DFT results

formula & space group & case & functional & remark & result \\
\hline
Sc-Zr-In compound Sc$_{12}$ZrIn$_{3}$ & P4/mmm & substitutional gallium on the indium site (GaIn) (site 2 of 2), 1 out of 6 & DFT (PBEsol) & - & density of states within about 0.4 eV of the Fermi level 1.361 states/eV per atom \\
Ag$_{2}$GeHgSSe$_{3}$ & Cm & (0 1 0) slab, film thickness 16.6 Å & DFT-LDA & doubtful: it includes the strain energy of another functional's geometry & surface energy 0.5 J/m² \\
nickel lead germanide Ni$_{9}$Pb$_{2}$Ge & P-3m1 & - & DFT (PBEsol) & - & bulk modulus 180 GPa \\
zirconium titanium silicide ZrTiSi & P4/nmm & (1 0 0) slab, film thickness 3.8 Å & DFT (PBEsol) & - & surface energy 2.3 J/m² \\